| Compound | Case | Functional | Remark | Result |
|---|---|---|---|---|
| hydrogenated a-Si containing 10 atomic percent hydrogen (represented by H12Si108) | reaction Si-H + HCl → Si-Cl + H2 of one molecule with one Si-H bond, single bond picked as typical, 1.49 Å, attacked Si with H/Si neighbour counts 2/2, leaving H with 1 Si neighbours | rev-vdW-DF2 on r²SCAN+rVV10 geometries | barely checked against measurements; a learned potential made the glass; some cells of the glass have a lower form; probably about 0.2 eV too low, to judge by coupled cluster on molecules | transition-state energy (relative to the free gas and the empty glass) 1.37 eV |
| otherwise hydrogen-terminated Ge(001) 2x1 surface | reaction AsH2* + H* → AsH* + H2(g) (elimination from an adsorbed fragment; the group's H leaves with the other site's H) at the two atoms of one dimer (Ge-AsH2 and Ge-H), 2.56 nm² surface cell | HSE06-D3(BJ)//r²SCAN+rVV10 | not checked against measurements; the path's product lies well above the lowest | reaction energy (to the separated products) 1.79 eV; reaction energy (to the adsorbed products, before desorption) 1.74 eV; desorption energy of the gaseous product 0.05 eV |